First-principles data

Q: What does r2SCAN meta-GGA give for LaPtBN (P4/nmm)?
A: The average partial charge on lanthanum by Bader partitioning is 1.76 e, the average partial charge on platinum by Bader partitioning is -0.66 e, the average partial charge on boron by Bader partitioning is 0.96 e and the average partial charge on nitrogen by Bader partitioning is -2.07 e.

Task: estimate the r2SCAN meta-GGA result for intermetallic Sr₃Ag₄Zn₄ (Immm, orthorhombic).
Answer: average partial charge on strontium by Bader partitioning 1.39 e, average partial charge on silver by Bader partitioning -0.72 e and average partial charge on zinc by Bader partitioning -0.32 e

Q: What does r²SCAN+rVV10 give for SrEuAuSb (strontium europium gold antimonide) (F-43m, cubic)?
A: The average partial charge on strontium by Bader partitioning is 1.38 e, the average partial charge on europium by Bader partitioning is 1.31 e, the average partial charge on gold by Bader partitioning is -1.14 e and the average partial charge on antimony by Bader partitioning is -1.55 e.

Q: What does r2SCAN meta-GGA give for NbNiAs₂ (niobium nickel arsenide) (Pnma, orthorhombic)?
A: The average partial charge on niobium by Bader partitioning is 1.25 e, the average partial charge on nickel by Bader partitioning is 0.04 e and the average partial charge on arsenic by Bader partitioning is -0.64 e.